Computed values

When the gas-phase dissociative electron attachment e⁻ + GaEtCl2 → GaEtCl + Cl⁻ is calculated with PBE0-D3(BJ)//ωB97X-D3(BJ) (remark: not checked against measurements), the thermochemical onset at 0 K is 0.78 eV.

When the gas-phase ion-pair formation e⁻ + ZnMe(iPr) → ZnMe⁻ + iPr⁺ + e⁻ is calculated with r²SCAN-D4//ωB97X-D3(BJ) (remark: not checked against measurements), the thermochemical onset at 0 K is 9.10 eV.

We ran B2GP-PLYP-D3(BJ)//ωB97X-D3(BJ) on the gas-phase dissociative ionization e⁻ + RuOCl4 → RuOCl3⁺ + Cl + 2 e⁻ (remark: not checked against measurements) and found that its thermochemical onset at 0 K is 11.44 eV.

When the gas-phase ion-pair formation e⁻ + GeMe3(StBu) → GeMe2(StBu)⁺ + CH3⁻ + e⁻ is calculated with r²SCAN-D4//ωB97X-D3(BJ) (remark: not checked against measurements), the thermochemical onset at 0 K is 9.16 eV.

We ran r²SCAN-D4//ωB97X-D3(BJ) on the gas-phase electron-impact dissociative ionization HfCl2(NH2)2 + e⁻ → NH2⁺ + HfCl2(NH2) + 2e⁻ (remark: not checked against measurements) and found that its thermochemical onset at 0 K is 15.51 eV.

When the gas-phase ion-pair formation e⁻ + AsCl2(OtBu) → AsCl2⁻ + OtBu⁺ (rearranged) + e⁻ is calculated with ωB97M-V//ωB97X-D3(BJ) (remark: not checked against measurements; a ground state's spin is unsure), the thermochemical onset at 0 K is 7.17 eV.

We ran B2GP-PLYP-D3(BJ)//ωB97X-D3(BJ) on the gas-phase dissociative ionization e⁻ + BMeI → BI⁺ + CH3 + 2 e⁻ (remark: not checked against measurements) and found that its thermochemical onset at 0 K is 12.10 eV.

We ran ωB97M-V//ωB97X-D3(BJ) on electron-impact dissociative attachment of SiCl(OH)3 gas forming Si(OH)3 and Cl⁻ (remark: not checked against measurements) and found that its thermochemical onset at 0 K is 1.57 eV.

We ran r²SCAN-D4//ωB97X-D3(BJ) on the gas-phase ion-pair formation e⁻ + ZnMe(OEt) → ZnMe⁻ + OEt⁺ (rearranged) + e⁻ (remark: not checked against measurements) and found that its thermochemical onset at 0 K is 9.24 eV.

We ran r²SCAN-D4//ωB97X-D3(BJ) on the gas-phase dissociative electron attachment e⁻ + Sb(vinyl)Cl2 → SbCl2⁻ + C2H3 (remark: not checked against measurements; a ground state's spin is unsure) and found that its thermochemical onset at 0 K is 0.86 eV.

When the gas-phase ion-pair formation e⁻ + Hnacnac → nacnac⁺ (rearranged) + H⁻ + e⁻ (parent molecule: N,N'-dimethyl-2,4-pentanediimine (enamine), nacnac: the neutral radical of the N,N'-dimethyl-2,4-pentanediiminato ligand) is calculated with B2GP-PLYP-D3(BJ)//ωB97X-D3(BJ) (remark: not checked against measurements), the thermochemical onset at 0 K is 7.71 eV.

When the dissociative (e,2e) reaction of gas-phase ScI2 leading to neutral ScI and the I⁺ ion is calculated with PBE0-D3(BJ)//ωB97X-D3(BJ) (remark: not checked against measurements; includes a large, rough spin-orbit shift; a ground state's spin is unsure), the thermochemical onset at 0 K is 13.98 eV.